h-boron nitride in P6_3/mmc, N–vacancy complex (N_B–Va_B), at the measured lattice, charge -2, spin 1/2, about C1 symmetry / PBEsol on HSE06 geometries / spin population summed over all B atoms 0.25 electrons / spin population summed over all N atoms 0.75 electrons